| crystal | space group | case | theory | result |
|---|---|---|---|---|
| HfS4V | - | 2D form, strained +4% along both in-plane axes | SevenNet-0 (machine-learned potential) | total energy per atom referenced to zero strain 19.79 meV per atom; avg. in-plane σ2D (tension > 0) 2.168 N/m |
| MnNbSb2 | P-3m1, trigonal | - | PET-OMat-S (machine-learned potential) | compression modulus 87 GPa |
| AsW | P6_3mc, hexagonal | - | SCAN | density of states N(E) averaged over approximately EF ± 0.2 eV 0.887 states/eV per atom; ⟨vF⟩ 3.733 10⁵ m/s |
| Cl3Y | R-3, rhombohedral | under 1 GPa | rSCAN | directionally averaged hole effective mass (harmonic mean) 1.200 m₀ |